Calculated properties

When ordered Sr0.5Ca0.5SnO3 (No. 121) is calculated with SevenNet-l3i5 (machine-learned potential), the atomic volume is 13.4 Å^3/atom. We ran LDA on ordered Si0.25Ge0.75 (No. 115) and found that its atomic volume is 21.2 Å^3/atom. We ran r²SCAN on Ni3CuIn2 (No. 187) and found that its atomic volume is 13.9 Å^3/atom. When Ge2Ga2Te5 (No. 164) is calculated with rev-vdW-DF2, the atomic volume is 27.2 Å^3/atom.